Computed values

amorphous multicomponent oxide with In, Ga and Zn cations in a mole ratio of 2:3:1, O atom (bonded to 2 In and 1 Ga; 1.62 Å from the defect) at interstitial H (charge -1; as a hydroxyl; nearest metals Ga at 2.5 Å, Ga at 2.6 Å, Ga at 2.6 Å, In at 2.9 Å and In at 2.9 Å) / DFT-r2SCAN (remark: not checked against measurements; a learned potential made the glass; it may ionize in a larger cell; metals trap two of the electrons, and in HSE06 such forms are almost never as stable as charge +1; without the cell's charged background, about 0.2 eV higher per unit of positive charge; with the core hole its sign may differ) / initial-state oxygen 1s core-electron binding energy minus its mean value in the film without defects 0.03 eV / ΔE_B(O 1s, initial state) with respect to the same site in the defect-free cell 0.18 eV
bare Ru(0001), (1-ethyl-1,4-cyclohexadiene)(ethylbenzene)ruthenium adsorbed on a full inhibitor layer of 3-hexyne (bound by hexyne → C6H9* + ½ H2; 3.2 per nm²), 1.57 nm² cell / rev-vdW-DF2//r2SCAN+rVV10 (remark: not checked against measurements) / adsorption energy of the intact molecule, negative when bound -0.67 eV